Simulation summary

Task: estimate the r²SCAN result for interstitial H in amorphous Ga-Zn-O with an Ga/Zn atomic ratio of 5/1 (charge -1, as a hydroxyl whose O is bonded to Zn at 1.95 Å, Ga at 1.96 Å, with the next O 2.3 Å from H) (remark: a learned potential made the glass; this method's wavenumbers just missed their lab check).
Answer: harmonic O–H stretch wavenumber 3667 cm-1, R_O-H 0.969 Å and net charge on H by Bader partitioning 0.58 e